Computed values

formula & symmetry & system & functional & remark & total spin moment m$_{s}$ of the cell [μB] \\
\hline
LiAg3I4 & P-43m & Pd substituting for Li, 1 in 4 & DFT-PBE & doubtful & 1 \\